Simulation summary

Calculations on a 2D sheet of trigonal Hf2S3Se in P-3m1, #164 (2-layer-thick film) with HSE06+D3 yield a calculated band gap Eg of 1.62 eV. Calculations on a Sr_{Ac} center in orthorhombic AcScO3 in Imma, #74 (on 1 of 8 sublattice sites) with DFT-HSE06 (remark: doubtful: the moment doesn't fit the electron count, so bands are partly filled on this k-mesh) yield a calculated maximum bandgap in the neighbourhood of the Fermi energy of 5.737 eV, a calculated ε(lowest unoccupied) − ε(highest occupied) of 0.000 eV, a net spin magnetic moment per cell of 0.752 μB and a maximum local spin moment of 0.093 μB. With DFT-HSE06, we obtain for the (110) face of monoclinic CoNi2Sn4 in C2/m, #12 (slab thickness = 7.6 Å) (remark: doubtful: it includes the strain energy of another functional's geometry) a γ_surf of 1.29 J m-2. Calculations on a neutral V_{S} center (site 1 of 2) in a sheet of Sb2SSeTe (20-atom simulation cell) with DFT-r2SCAN yield an IP of 4.44 eV. With DFT-PBEsol, we obtain for a Pt_{Co} center in tetragonal Ti3IrCo2 in P4/mmm, #123 (on 1 of 8 sublattice sites) (remark: doubtful) a substitution energy of -0.78 eV. Calculations on a neutral v_{V} center (next to 4 Ta and 4 V) in cubic TaV2Ru in F-43m, #216 (vs. pure elements, 32 atoms/cell) with MACE-MPA-0 (machine-learned potential) yield a formation energy of 1.79 eV. Calculations on cubic GdPd4In in F-43m, #216 with DFT-r2SCAN yield a calculated band gap Eg of 0.00 eV. Calculations on Be4SiC3N8 in C2 with DFT-r2SCAN yield a calculated band gap Eg of 4.27 eV. Calculations on cubic ScAgZnAl in F-43m, #216 with SevenNet-0 (machine-learned potential) yield an enthalpy of formation of -0.35 eV/atom. Calculations on In2Sn2O7 in C2/m with DD-r2SCANH yield a calculated band gap Eg of 3.90 eV. Calculations on the (100) face of orthorhombic Ti2RuNiGe2 in Pmn21, #31 (slab thickness = 11.4 Å) with DFT-HSE06 (remark: doubtful: it includes the strain energy of another functional's geometry) yield a γ_surf of 2.22 J m-2. Calculations on Ca2SCl2 in R-3m with GAM yield a calculated maximum bandgap in the neighbourhood of the Fermi energy of 3.857 eV and a calculated ε(lowest unoccupied) − ε(highest occupied) of 3.857 eV. With OFR2, we obtain for trigonal Sc3HfC2Sb2 in P3m1, #156 (remark: doubtful: it includes the strain energy of another functional's geometry) an enthalpy of formation of -0.88 eV/atom. With MGGAC, we obtain for a 2D sheet of orthorhombic astatine (At) in Cmce, #64 (1L) an EA of 4.64 eV. Calculations on a 2D sheet of monoclinic Sb4S2SeTe3 in Cm, #8 (2-layer-thick film) with r2SCAN+D3(BJ) (remark: doubtful) yield an electron band mass of 0.18 m_0. With DFT (LDA), we obtain for the (100) face of orthorhombic Ba2IrO3 in Immm, #71 (slab thickness = 7.7 Å) (remark: doubtful: it includes the strain energy of another functional's geometry) a γ_surf of 1.51 J m-2.